Computed values

We ran r2SCAN-D4//PBE0-D3(BJ) on the gas-phase reaction SnBr3 → SnBr2 + Br and found that its bond dissociation enthalpy at 298 K is 159.5 kJ/mol.
We ran PBE0-D3(BJ) on the gas-phase reaction InMe2(CF3) → InMe(CF3) + Me (remark: not checked against measurements) and found that its bond dissociation enthalpy at 298 K is 258.1 kJ/mol and its reaction entropy at 298 K and 1 bar is 139 J/(mol K).
We ran PBE0-D3(BJ) on the gas-phase reaction GaMe2(SH) → GaMe2 + SH (remark: not checked against measurements) and found that its bond dissociation enthalpy at 298 K is 369.3 kJ/mol and its reaction entropy at 298 K and 1 bar is 144 J/(mol K).
When the gas-phase reaction GeMe2(NMe2)2 → GeMe(NMe2)2 + Me is calculated with r2SCAN-D4//PBE0-D3(BJ), the bond dissociation enthalpy at 298 K is 287.8 kJ/mol.
When the gas-phase reaction NbCl5(CO) → NbCl5 + CO is calculated with ωB97M-V//PBE0-D3(BJ) (remark: not checked against measurements), the bond dissociation enthalpy at 298 K is 28.3 kJ/mol, the Gibbs energy of reaction at 298 K and 1 bar is -14 kJ/mol, the Gibbs energy of reaction at 500 K and 1 bar is -44 kJ/mol and the Gibbs energy of reaction at 700 K and 1 bar is -73 kJ/mol.
We ran PBE0-D3(BJ) on the gas-phase reaction AlH2(OiPr) → AlH(OiPr) + H (remark: not checked against measurements) and found that its bond dissociation enthalpy at 298 K is 332.5 kJ/mol and its reaction entropy at 298 K and 1 bar is 117 J/(mol K).
When the gas-phase reaction Ba(allyl)2 → Ba(allyl) + allyl is calculated with ωB97M(2)//PBE0-D3(BJ) (remark: not checked against measurements), the bond dissociation enthalpy at 298 K is 234.1 kJ/mol.
We ran ωB97M-V//PBE0-D3(BJ) on the gas-phase reaction BMe2(iBu) → BMe2 + iBu (remark: not checked against measurements) and found that its bond dissociation enthalpy at 298 K is 427.7 kJ/mol, its Gibbs energy of reaction at 298 K and 1 bar is 369 kJ/mol, its Gibbs energy of reaction at 500 K and 1 bar is 328 kJ/mol and its Gibbs energy of reaction at 700 K and 1 bar is 287 kJ/mol.
When the gas-phase reaction Si(GeH3)Cl3 → SiCl3 + GeH3 is calculated with r2SCAN-D4//PBE0-D3(BJ), the bond dissociation enthalpy at 298 K is 285.8 kJ/mol.
We ran ωB97M(2)//PBE0-D3(BJ) on the gas-phase reaction GaMe(NH2)2 → Ga(NH2)2 + Me (remark: not checked against measurements; a structure keeps a stray imaginary mode) and found that its bond dissociation enthalpy at 298 K is 332.7 kJ/mol.
We ran PBE0-D3(BJ) on the gas-phase reaction VBr2 → VBr + Br and found that its bond dissociation enthalpy at 298 K is 389.8 kJ/mol and its reaction entropy at 298 K and 1 bar is 128 J/(mol K).
We ran PBE0-D3(BJ) on the gas-phase reaction Si3H8 → SiH2(SiH3) + SiH3 and found that its bond dissociation enthalpy at 298 K is 305.3 kJ/mol and its reaction entropy at 298 K and 1 bar is 166 J/(mol K).